V2Pd6Pt (C2/m)
functional: r²SCAN
avg. Bader vol. (V): 10.0 Å³
avg. Bader vol. (Pd): 15.7 Å³
avg. Bader vol. (Pt): 17.7 Å³

orthorhombic Y$_4$Au$_3$Si (Pmm2)
functional: r²SCAN
avg. Bader vol. (Y): 16.2 Å³
avg. Bader vol. (Au): 31.9 Å³
avg. Bader vol. (Si): 28.9 Å³

monoclinic Sc$_2$IrGe$_3$ (Cm)
functional: r²SCAN
avg. Bader vol. (Sc): 11.5 Å³
avg. Bader vol. (Ir): 24.5 Å³
avg. Bader vol. (Ge): 19.6 Å³

Hf3Pd2Cu (P4/mmm)
functional: r²SCAN
avg. Bader vol. (Hf): 14.6 Å³
avg. Bader vol. (Pd): 21.8 Å³
avg. Bader vol. (Cu): 18.0 Å³

cubic CrMnRhZn (F$\bar{4}$3m)
functional: r²SCAN
avg. Bader vol. (Cr): 12.1 Å³
avg. Bader vol. (Mn): 11.9 Å³
avg. Bader vol. (Rh): 18.9 Å³
avg. Bader vol. (Zn): 12.6 Å³

cubic CrMnNiGa (F$\bar{4}$3m)
functional: r²SCAN
avg. Bader vol. (Cr): 11.9 Å³
avg. Bader vol. (Mn): 11.8 Å³
avg. Bader vol. (Ni): 13.5 Å³
avg. Bader vol. (Ga): 14.0 Å³

orthorhombic Sc$_3$VC$_4$ (Immm)
functional: r²SCAN
avg. Bader vol. (Sc): 9.8 Å³
avg. Bader vol. (V): 12.1 Å³
avg. Bader vol. (C): 12.9 Å³

tetragonal CePaAsN$_2$ (I4mm)
functional: r²SCAN
avg. Bader vol. (Ce): 17.8 Å³
avg. Bader vol. (Pa): 18.3 Å³
avg. Bader vol. (As): 30.5 Å³
avg. Bader vol. (N): 12.0 Å³

Ta2MoIr (Fm-3m)
functional: r²SCAN
avg. Bader vol. (Ta): 13.5 Å³
avg. Bader vol. (Mo): 16.7 Å³
avg. Bader vol. (Ir): 21.3 Å³

Ba3GeO5 (P4/ncc)
functional: r²SCAN
avg. Bader vol. (Ba): 23.5 Å³
avg. Bader vol. (Ge): 8.0 Å³
avg. Bader vol. (O): 15.7 Å³

half-Heusler TiCoSb
functional: r²SCAN
avg. Bader vol. (Ti): 10.8 Å³
avg. Bader vol. (Co): 15.4 Å³
avg. Bader vol. (Sb): 23.9 Å³

triclinic C$_{16}$H$_{15}$N$_3$O (P$\bar{1}$)
functional: r²SCAN+rVV10
avg. Bader vol. (C): 10.4 Å³
avg. Bader vol. (H): 5.7 Å³
avg. Bader vol. (O): 17.9 Å³
avg. Bader vol. (N): 15.6 Å³